{"formula": "bcc-Mo Σ11[1-10](113) STGB with Ru impurities", "case": "on Mo sites, solute coverage 1.01 atoms/nm²", "xc": "PBEsol + Landauer transport", "remark": "the same calculation in r2SCAN missed its lab check on pure metals' clean boundaries; may not be converged", "solute contribution to the specific grain boundary resistance [fΩ m²]": 0.025, "specific resistance (resistance × area) [fΩ m²]": 0.842, "average electron reflection coefficient [%]": 51.5, "G/A (Landauer) [×10¹⁵ S/m²]": 0.6116}
{"formula": "O-doped Σ5 (310)[001] symmetric tilt grain boundary in bcc W", "case": "interstitial solute, areal density 3.15 nm⁻²", "xc": "PBEsol+SOC + Landauer transport", "remark": "the same calculation in r2SCAN missed its lab check on pure metals' clean boundaries; the solute changed the boundary's structure; may not be converged", "solute contribution to the specific grain boundary resistance [fΩ m²]": 0.37, "specific resistance (resistance × area) [fΩ m²]": 1.61, "average electron reflection coefficient [%]": 56.5, "G/A (Landauer) [×10¹⁵ S/m²]": 0.3507}
{"formula": "Mn at the Σ5 (001) twist grain boundary in fcc Ir", "case": "substituting for Ir, 1.35 solute atoms per nm²", "xc": "r²SCAN + Landauer transport", "remark": "this method missed its lab check on pure metals' clean boundaries; what a magnetic solute adds depends strongly on the functional; may not be converged", "solute contribution to the specific grain boundary resistance [fΩ m²]": 0.070, "specific resistance (resistance × area) [fΩ m²]": 0.673, "average electron reflection coefficient [%]": 57.7, "G/A (Landauer) [×10¹⁵ S/m²]": 0.8571}